Within HISS, a Ge dangling bond backed by two Si and one Ge near the interface of SiO₂ on relaxed Si₀.₂₅Ge₀.₇₅(001) (0.9 Å into the Si0.25Ge0.75 from interface 1, total charge 0, reaction: Ge-H + H2O → Ge-OH + H2) (remark: one path at one site in one model; the reactants have a lower arrangement; not checked against measurements) is found to have a relative energy of the initial configuration (zero: neutral passivated defect alone + gaseous H₂O) of -0.06 eV.
Within r2SCAN+rVV10//rev-vdW-DF2, the reaction MoO2(acac)2* → MoO2(acac)* + acac* on Mo(110) precovered with 11.4 Si per nm² (1.75 nm² cell, acac: acetylacetonate) (remark: the same calculation in rev-vdW-DF2 missed its lab check on clean surfaces' barriers; the barrier may be too high, as the path starts above the reactants' lowest state; DFT didn't follow the whole path) is found to have an ETS − EIS, with the adsorbed reactant as initial state of 0.98 eV and a saddle-point energy with respect to the gaseous reactant of -2.92 eV.
An ordered monolayer of the aminosilane C14H16F17NSi (O-H* + R-SiMe2(NMe2) → O-SiMe2R* + HNMe2, R = 1H,1H,2H,2H-perfluorodecyl) on hydroxylated α-Al2O3(1-102), with 4.1 terminal OH and 4.1 bridging OH per nm² (2.74 molecules per nm², 2 per cell) was studied in optB88-vdW on rev-vdW-DF2 geometries (remark: not checked against measurements), where its average reaction energy per adsorbate (uncoated surface and gas as reference, negative = favourable) equals -1.96 eV.
An interstitial H atom adjacent to substitutional Mg on the B site in h-BN in P6₃/mmc, No. 194 (experimental lattice parameters, q = -1, S = 1/2, approximately Cs symmetry) was studied in PBEsol on HSE06 geometries (remark: this charge is never the stable one), where its total net spin on boron atoms equals 0.62 electrons, its total net spin on hydrogen atoms equals 0.00 electrons, its total net spin on magnesium atoms equals 0.17 electrons and its total net spin on nitrogen atoms equals 0.21 electrons.
An O atom (neighbours Ga at 1.88 Å (which has 4 O), Ga at 1.90 Å (5 O), Ga at 1.91 Å (4 O); 2.16 Å from the defect) at an O vacancy (charge +2; the missing O was bonded to 2 Ga and 1 Zn; nearest metals Ga at 2.1 Å, Ga at 2.5 Å, Zn at 2.6 Å, Ga at 2.9 Å and Ga at 3.3 Å) in amorphous GaZnO_x (Ga/Zn = 5/1) (broadening width 1 eV, energies corrected to reproduce the experimental peak in ZnO) was studied in r2SCAN with half a core hole (remark: not checked against measurements; a learned potential made the glass; includes a lasting rearrangement of the glass), where its O K-edge absorption cross section at the 1st of 2 peaks equals 1.38 Mb and its O K-edge absorption cross section at the 2nd of 2 peaks equals 1.30 Mb.
An O atom (bonded to 3 In and 1 Zn at 1.99 to 2.33 Å) in amorphous In-Zn oxide (In:Zn = 2:1) (defect-free, quenched sample 7) was studied in LAK on r2SCAN geometries (remark: such values missed their lab check; a learned potential made the glass), where its oxygen-17 quadrupolar coupling C_Q equals -2.72 MHz.
Within DFT (PBEsol), an interstitial N atom in c-BP (charge state -1) (remark: from a small supercell, whose images affect the defect strongly; rough, as an atom is too loosely held to be harmonic) is found to have an on-site force constant of N along the softest direction of 1.2 eV/Å², a N self-force constant in the principal direction of intermediate stiffness of 10.6 eV/Å² and a largest eigenvalue of the on-site force-constant matrix of N of 73.6 eV/Å².
Substitutional La on the Zr site adjacent to substitutional C on the O site in baddeleyite (O₂Zr) (charge -1, at a 4-fold site of O, C1 symmetry, local vibrational mode: the only one, an asymmetric Zr-C-Zr stretch) was studied in DFT (r2SCAN) (remark: its lab check passed, but had no case like this), where its ¹²C→¹³C isotope shift of the harmonic frequency for the defect's C atom equals -26.9 1/cm.
Within hybrid DFT (HSE06), substitutional Cl on the O site adjacent to substitutional Be on the Ga site in beta-Ga₂O₃ (charge +1, spin 1/2, on the Ga site with 4 O at a mean 1.84 Å and the O site with 3 Ga at a mean 1.91 Å, about C1 symmetry, nucleus: Ga with 4 O at 1.82 to 1.94 Å, 1.94 Å from the atom with the most spin) (remark: the sign means little, as η is near 1) is found to have a nuclear quadrupole coupling constant (NQCC) of gallium-69 of 29.8 MHz and a nuclear quadrupole coupling asymmetry η of 0.97.
Within r2SCAN+rVV10, the reaction Hf* + 4 F* + SiCl4(g) → Hf vacancy + HfF3Cl(g) + SiFCl3(g) at a top Hf atom (originally bonded to 6 F; already out on the surface, 6.3 Å from its lattice site) on fluorinated monoclinic HfO2(-111), with 18.3 F per nm² (in a rebuilt form of the surface, 1.31 nm² cell) (remark: this method missed its lab check on which materials etch; the surface has many rebuilt forms, and lower ones may exist; the surface is metastable, as it has a lower form) is found to have a ΔE_overall per atom removed of 2.23 eV.
The recoil ejection of Ru from the surface of bare Ru(10-10) (kick along the outward normal to the Ru atom, which has 8 Ru-Ru bonds to the surface and is outermost, 0.92 nm² cell at 0 K) was studied in PBEsol on r2SCAN geometries (remark: the same calculation in r2SCAN missed its lab check on differences between elements' cohesive energies), where its frozen-geometry removal energy E_rem of neutral Ru equals 9.28 eV.
Be-doped GaAlAs₂ (P-4m2, 3.12% of Al sites substituted, 3.4×10²⁰ cm⁻³) (chemically ordered alloy, periodic neutral impurities, r2SCAN lattice of the undoped host, spin-orbit coupling neglected) was studied in DFT (r2SCAN) (remark: not checked against measurements), where its host-core-aligned shift of the valence band maximum (VBM) with doping equals 0.044 eV, its valence-band-edge spectral weight after doping equals 98 %, its VBM weight on Be equals 0.5 %, its shift of the conduction band minimum on doping, referenced to the host atomic cores equals 0.021 eV, its spectral weight retained by the conduction band edge equals 100 % and its Be share of the CB edge equals 0.1 %.